Simulation summary

At the PET-OMat-S (machine-learned potential) level, Ti2N2O (Cmc21, no. 36) shows a V/N of 16.6 A^3/atom.
According to HSE06, PbZnTe2 (P-4m2, no. 115) (with the lattice vectors of HgZnTe2) has a computed electronic band gap of 0.61 eV.